Calculated properties

formula  symmetry  theory  formation energy [eV atom⁻¹]
Pt2Pd2GeSi3  Pm  GGA-PBEsol  -0.61
rhombohedral Ta<sub>4</sub>B<sub>3</sub>  No. 160  GGA-PBE  -0.50
monoclinic Na<sub>2</sub>SnCPO<sub>7</sub>  No. 11  MACE-MPA-0 (machine-learned potential)  -2.00
trigonal ordered Cd<sub>0.5</sub>Zn<sub>0.5</sub>S<sub>0.5</sub>Se<sub>0.5</sub>  No. 156  vdW-DF  -0.82